DFT results

formula	symmetry	experiment	functional	heat of formation [eV/atom]
CrNa5Cl8	Cmmm	-	r2SCAN+U+rVV10	-1.9
Mg2LaH7	P41212	-	r²SCAN	-0.4
BiMn4KAs2	P4mm	-	r2SCAN+rVV10	-0.4
CaMnC2O6	R-3	-	r²SCAN	-2.1
Li2CuFeO4	I-4m2	-	r²SCAN	-1.6
Ag2MgLa	Fm-3m	-	r²SCAN	-0.3
Zr3Rh2IrSn3	P-62c	-	r²SCAN	-0.8
ReMoW2B4	Pmm2	-	r²SCAN	-0.3
EuLa2S2F4	I4/mmm	-	r²SCAN	-3.7
Li3GdCl6	C2	-	r2SCAN+rVV10	-2.3
SrNaP	P63/mmc	-	LAK	-0.9
Cr2K3O4F4	C2	-	r2SCAN+U	-2.5
Bi2LiNa5	P4/nmm	-	r2SCAN+rVV10	-0.5
Ga2Mg3Y3Si	P-6	-	r²SCAN	-0.6
Mg2TeBr2	R-3m	-	vdW-DF-cx	-1.2
VTaHfB6	P63/mmc	-	r²SCAN	-0.8
LiTaS2	R3m	-	r²SCAN	-1.4
AgPN2	I-42d	-	r²SCAN	-0.1
CuBeAs	P4/nmm	-	r²SCAN	0.0
V3BaSb5	Cmmm	-	r²SCAN	-0.4
Sn2Ti9B4S5	P3m1	-	GGA-PBE	-1.1
Ni6MgNa2O14	C2	-	r2SCAN+rVV10	-1.3
Fe2Sr2O5	I4/mmm	Fe2Sr2O5 (Ima2): formation enthalpy = -509.6 kcal/mol (298 K)	r2SCAN+rVV10	-2.3
CaGeO3 (calcium metagermanate)	Cmcm	CaGeO3 (triclinic, P-1): formation enthalpy = -1285.3 kJ/mol (298 K)	HSE	-2.3